## MgSn18S41 (No. 1)
r2SCAN+rVV10 results
ionisation energy of a free-standing layer: 6.73 eV
vacuum level difference across the freestanding monolayer: 0.29 eV
calculated ΔE_g (free-standing 1L − bulk): 0.33 eV
areal magnetization of an isolated monolayer: 0 μB per nm²
E_exfol: 8.7 meV Å⁻²

## TaSb7Se13 (No. 160)
r2SCAN+rVV10 results
ionisation energy of a free-standing layer: 5.90 eV
vacuum level difference across the freestanding monolayer: 0.77 eV
calculated ΔE_g (free-standing 1L − bulk): 0.11 eV
areal magnetization of an isolated monolayer: 0 μB per nm²
E_exfol: 8.7 meV Å⁻²